Simulation summary

r²SCAN+rVV10 predicts that Hg_Al (site 1 of 2) in D022 titanium trialuminide in I4/mmm (substituted fraction x = 1/27) has an energy of substitution of 1.36 eV. LDA gives Cd_Al in Al2C in P-3m1 (substituted fraction x = 1/18) (remark: doubtful: it includes the strain energy of another functional's geometry) an energy of substitution of 2.08 eV.